Compound; Case; Theory; Remark; Result
bare RuAl(110); ordered monolayer of the phosphonic acid C11H26NO3P (R-PO(OH)2 → RPO3H* + ½ H2, R = 11-aminoundecyl); rev-vdW-DF2; "not checked against measurements; r2SCAN+rVV10's magnetism here may be an artefact; a small difference, which magnifies errors"; ΔE_rxn per additional molecule for a coverage change from 3.19 to 3.99 nm⁻² (exothermic if negative) -2.4 eV
bare monoclinic ZrO2(001); ordered monolayer of the carboxylic acid C11H5F17O2 (R-COOH → RCOO* + H*, R = 1H,1H,2H,2H-perfluorodecyl, H* on a surface anion); r²SCAN+rVV10 on rev-vdW-DF2 geometries; "not checked against measurements; the surface may rebuild to a lower form; a small difference, which magnifies errors; at one density or more, includes a rearrangement of the surface"; "ΔE_rxn per additional molecule for a coverage change from 1.86 to 2.48 nm⁻² (exothermic if negative) -3.0 eV; ΔE_rxn per additional molecule for a coverage change from 2.48 to 3.73 nm⁻² (exothermic if negative) -2.9 eV"
bare α-Al2O3(1-102); ordered monolayer of the carboxylic acid C9H18O2 (R-COOH → RCOO* + H*, R = octyl, H* on a surface anion); BEEF-vdW on rev-vdW-DF2 geometries; "not checked against measurements; a small difference, which magnifies errors"; ΔE_rxn per additional molecule for a coverage change from 2.74 to 4.11 nm⁻² (exothermic if negative) -3.2 eV
bare tetragonal SrTiO3(001), SrO-ended; ordered monolayer of the carboxylic acid C5H10O2 (R-COOH → RCOO* + H*, R = butyl, H* on a surface anion); r²SCAN+rVV10 on rev-vdW-DF2 geometries; "not checked against measurements; a small difference, which magnifies errors"; ΔE_rxn per additional molecule for a coverage change from 3.30 to 4.95 nm⁻² (exothermic if negative) -1.8 eV